Computed values

G0W0@ωB97X-D3(BJ)//ωB97X-D3(BJ) gives gaseous SbH2(OSiMe3) (name: dihydrido(trimethylsiloxo)antimony) (remark: not checked against measurements) a binding energy of occupied level 14 (counted from the highest, with levels of like energy grouped) of 22.0 eV, a binding energy of occupied level 15 (counted from the highest, with levels of like energy grouped) of 22.8 eV and a binding energy of occupied level 16 (counted from the highest, with levels of like energy grouped) of 29.4 eV.

G0W0@ωB97X-D3(BJ)//ωB97X-D3(BJ) gives gaseous In(SiCl3)Cl2 (name: dichloro(trichlorosilyl)indium) (remark: not checked against measurements) a binding energy of occupied level 14 (counted from the highest, with levels of like energy grouped) of 26.2 eV and a binding energy of occupied level 15 (counted from the highest, with levels of like energy grouped) of 27.0 eV.